DFT results

We ran HSE06 ΔSCF on r2SCAN+rVV10 geometries on an S atom (bonded to O and Hf of the surface) of adsorbed atomic S on hydroxylated monoclinic HfO2(-111), with 2.3 terminal OH and 2.3 bridging OH per nm² (coverage 0.76 per nm²) (remark: not checked against measurements; a bond of the surface opens) and found that its S 2p3/2 CLS relative to S coordinated to 2 H in an isolated H2S molecule is -2.61 eV.
We ran HSE06 ΔSCF on r2SCAN+rVV10 geometries on an S atom (in SH; bonded to H, and to Ti of the surface; accepting an H bond from O) of the adsorbed product of the step OH* + H2S → SH* + H2O on anatase TiO2(001) hydroxylated to 4.7 terminal OH groups/nm² (0.78 nm⁻² coverage) (remark: not checked against measurements; the real surface's full reconstruction is left out; the product may have lower forms) and found that its S 2p3/2 CLS relative to S coordinated to 2 H in an isolated H2S molecule is -2.70 eV.